## hydrogen-terminated 4H-SiC(0001) surface with one H bonded to each topmost Si, reaction Si-H* + MoOCl4 → Si-MoOCl3* + HCl, simulation cell cross-section 0.98 nm²
optB88-vdW//r2SCAN+rVV10 results
remark: r2SCAN+rVV10 missed its lab check on barriers; a lower path may exist; a spin crossing wasn't calculated; on the hexagonally stacked one of this polytype's two terraces
ΔE‡ relative to the separated reactants: 2.03 eV

## amorphous HfO2 with 6.7 OH per nm², reaction O-H* + HfCp2Me2 → O-Hf(C5H5)Me2* + CpH (HfCp2Me2 = bis(cyclopentadienyl)dimethylhafnium) at a full inhibitor layer of bis(dimethylamino)dimethylsilane (bound by SiMe2(NMe2)2 + H* → SiC4H12N* + C2H7N; 1.7 per nm²), less one molecule per cell,, 1.19 nm² cell
HSE06-D3(BJ)//r2SCAN+rVV10 results
remark: not checked against measurements; from a constrained structure, not a true saddle; one patch of a glass that a learned potential made
ΔE‡ relative to the separated reactants: 0.51 eV
activation barrier from the adsorbed state: 1.95 eV
transition-state destabilization by the inhibitor (positive if raised), inhibited minus uninhibited surface at their respective best sites: 0.64 eV

## amorphous Al2O3 with 7.2 OH per nm², reaction RuCpEt(CO)2 → Ru(C5H5)Et(CO)* + CO (RuCpEt(CO)2 = dicarbonyl(cyclopentadienyl)(ethyl)ruthenium), 1.11 nm² cell
optB88-vdW//r2SCAN+rVV10 results
remark: r2SCAN+rVV10 missed its lab check on barriers; one patch of a glass that a learned potential made; the slab has a lower form
ΔE‡ relative to the separated reactants: 0.96 eV

## amorphous SiO2 with 4.1 OH per nm², reaction [C2H3O2]* + HfI4 → I* + [C2H3O2]HfI3 at a full inhibitor layer of acetic acid (bound by AcOH + OH* → C2H3O2* + H2O; 3.4 per nm²), less one molecule per cell,, 1.45 nm² cell
HSE06-D3(BJ)//r2SCAN+rVV10 results
remark: not checked against measurements; one patch of a glass that a learned potential made; the slab has a lower form
ΔE‡ relative to the separated reactants: 0.14 eV
activation barrier from the adsorbed state: 1.72 eV
reaction energy between isolated reactants and isolated products: 0.23 eV

## a-Ta₂O₅ (4.7 OH/nm²), reaction O-H* + MoO2Cl2 → O-MoO2Cl* + HCl at a full inhibitor layer of butylphosphonic acid (bound by BuPO3H2 + OH* → PC4H10O3* + H2O; 4.7 per nm²), less one molecule per cell,, simulation cell cross-section 1.27 nm²
optB88-vdW//r2SCAN+rVV10 results
remark: not checked against measurements; one patch of a glass that a learned potential made; the reference layer relaxed to a lower form; the slab has a lower form
ΔE‡ relative to the separated reactants: 0.72 eV
activation barrier from the adsorbed state: 1.97 eV
transition-state destabilization by the inhibitor (positive if raised), inhibited minus uninhibited surface at their respective best sites: 1.98 eV
E(adsorbed products) − E(separated reactants): -0.15 eV
reaction energy between isolated reactants and isolated products: 0.11 eV

## a-SiBCN containing 8 at.% H (Si₂₈B₂₄N₅₄C₈H₁₀ cell), reaction Si-C + H2O → Si-OH + H-C of one molecule with one Si-C bond, for a single 1.82 Å bond selected for its low transition-state energy, attacked Si coordinated by 3 N and 1 C, leaving C by 1 B and 2 Si at 106° and 133° to that bond
r2SCAN+rVV10 results
remark: barely checked against measurements; the glass is a bond-switching model; other bonds change too; this glass's gap and easiest reactions may be those of defects; probably about 0.2 eV too low, to judge by coupled cluster on molecules; the attacked bond doesn't fully break; counted from a lower form of the glass
reaction barrier measured from the free molecule and the empty glass: 0.03 eV

## amorphous WO₃, OH coverage 4.1 nm⁻² (native WOx model), reaction O-H* + MoCl5 → O-MoCl4* + HCl at a full inhibitor layer of butylphosphonic acid (bound by BuPO3H2 + OH* → PC4H10O3* + H2O; 1.4 per nm²), simulation cell cross-section 1.46 nm²
optB88-vdW//r2SCAN+rVV10 results
remark: not checked against measurements; from a constrained structure, not a true saddle; one patch of a glass that a learned potential made; the products lie above the transition state
ΔE‡ relative to the separated reactants: -0.07 eV
transition-state destabilization by the inhibitor (positive if raised), inhibited minus uninhibited surface at their respective best sites: 0.31 eV

## NH₂/NH-terminated amorphous Si₃N₄ (4.3 NH₂/nm², 4.3 NH/nm²), reaction N-H* + MoO2(acac)2 → N-MoO2(acac)* + Hacac (MoO2(acac)2 = bis(acetylacetonato)dioxomolybdenum) at a full inhibitor layer of acetic acid (bound by AcOH + NH2* → C2H3O2* + NH3; 4.3 per nm²), simulation cell cross-section 1.16 nm²
ωB97M-V//r2SCAN+rVV10 results
remark: not checked against measurements; an unconfirmed saddle; its edge-sharing tetrahedra may be unusually reactive; one patch of a glass that a learned potential made; the slab has a lower form
ΔE‡ relative to the separated reactants: 0.95 eV
activation barrier from the adsorbed state: 2.06 eV
transition-state destabilization by the inhibitor (positive if raised), inhibited minus uninhibited surface at their respective best sites: 1.44 eV

## bare W(110) surface, reaction Mo(CO)6 → Mo(CO)6* (between the inhibitors) at a full inhibitor layer of bis(dimethylamino)dimethylsilane (bound by SiMe2(NMe2)2 → SiC4H12N* + C2H6N*; 1.3 per nm²), simulation cell cross-section 1.48 nm²
r2SCAN+rVV10 results
remark: not checked against measurements; the inhibitors move aside, over an unknown barrier; the top may be a constrained point on the way into the layer
ΔE‡ relative to the separated reactants: -0.27 eV
activation barrier from the adsorbed state: 0.19 eV

## bare Mo(110) surface, reaction Mo(PhEt)2 → C16H19Mo* + H* (by C-H scission; Mo(PhEt)2 = bis(ethylbenzene)molybdenum) at a full inhibitor layer of 3-hexyne (bound by hexyne → C6H9* + ½ H2; 3.3 per nm²), less one molecule per cell,, simulation cell cross-section 1.54 nm²
optB88-vdW//r2SCAN+rVV10 results
remark: not checked against measurements; a structure isn't fully relaxed
ΔE‡ relative to the separated reactants: -0.09 eV
transition-state destabilization by the inhibitor (positive if raised), inhibited minus uninhibited surface at their respective best sites: 2.78 eV
E(adsorbed products) − E(separated reactants): -1.20 eV

## clean TiN(100) surface, reaction [C2H5O]* + Hf(NMe2)4 → NMe2* + [C2H5O]Hf(NMe2)3 (Hf(NMe2)4 = tetrakis(dimethylamido)hafnium) at a full inhibitor layer of ethanol (bound by EtOH → C2H5O* + ½ H2; 6.7 per nm²), less one molecule per cell,, simulation cell cross-section 1.78 nm²
rev-vdW-DF2//r2SCAN+rVV10 results
remark: not checked against measurements
ΔE‡ relative to the separated reactants: 2.20 eV
activation barrier from the adsorbed state: 2.78 eV

## Si₂₇C₁₈O₄₅H₅₄ supercell representing low-k OSG (SiCOH) with 2 terminal methyls per 3 Si, reaction Si-CH3 + HBr → Si-Br + CH4 of one molecule with one Si-CH3 bond, attack on Si bonded to 3 O and 1 C, cleaving one typical 1.83 Å bond to C that carries 3 H and 1 Si, at 109°, 110° and 113° to that bond
PBE0-D3(BJ) on r2SCAN+rVV10 geometries results
remark: barely checked against measurements; the glass is a bond-switching model; other bonds change too; probably about 0.2 eV too low, to judge by coupled cluster on molecules
reaction barrier measured from the free molecule and the empty glass: 1.61 eV
activation energy relative to the molecule's lowest-energy state next to the bond: 2.06 eV

## hydroxylated m-ZrO₂(1̄11), bridging OH coverage 4.5 nm⁻², reaction O-H* + HfCp(OMe)3 → O-Hf(C5H5)(OMe)2* + MeOH (HfCp(OMe)3 = (cyclopentadienyl)trimethoxohafnium), simulation cell cross-section 1.33 nm²
rev-vdW-DF2//r2SCAN+rVV10 results
remark: r2SCAN+rVV10 missed its lab check on barriers; a lower path may exist
ΔE‡ relative to the separated reactants: -1.96 eV

## bare Ru(0001), reaction HfCp(NMe2)3 → Hf(C5H5)(NMe2)2* + NMe2* (HfCp(NMe2)3 = (cyclopentadienyl)tris(dimethylamido)hafnium) at a full inhibitor layer of methanethiol (bound by MeSH → CH3S* + ½ H2; 6.3 per nm²), 1.57 nm² cell
rev-vdW-DF2//r2SCAN+rVV10 results
remark: not checked against measurements; from a constrained structure, not a true saddle
ΔE‡ relative to the separated reactants: 3.52 eV
activation barrier from the adsorbed state: 4.07 eV
transition-state destabilization by the inhibitor (positive if raised), inhibited minus uninhibited surface at their respective best sites: 5.30 eV

## Si₂₈B₆P₄O₇₅ model of BPSG with three B and two P for every 14 Si, reaction P-O + H2O → P-OH + H-O of one molecule with one P-O bond, at one 1.57 Å bond chosen for a low-energy saddle point, where the P under attack has 4 O neighbours and the leaving O has 1 P and 1 Si, its other bond lying at 128° to this one
PBE0-D3(BJ) on r2SCAN+rVV10 geometries results
remark: barely checked against measurements; the glass is a bond-switching model; probably about 0.2 eV too low, to judge by coupled cluster on molecules; the highest of 2 saddles; the H passes by way of another atom; a higher saddle may lie on the way
reaction barrier measured from the free molecule and the empty glass: 0.88 eV
activation energy relative to the molecule's lowest-energy state next to the bond: 1.34 eV

## silicon-rich hydrogenated amorphous silicon nitride (SiN:H) with 13% H (modelled as Si52N56H16), reaction Si-H + HF → Si-F + H2 of one molecule with one Si-H bond, at one 1.47 Å bond picked for a low transition state, with the attacked Si bonded to 1 H and 3 N, and the leaving H to 1 Si
r2SCAN+rVV10 results
remark: barely checked against measurements; the glass is a bond-switching model; probably about 0.2 eV too low, to judge by coupled cluster on molecules; the highest of 2 saddles; the H passes by way of another atom
reaction barrier measured from the free molecule and the empty glass: 0.93 eV
activation energy relative to the molecule's lowest-energy state next to the bond: 0.08 eV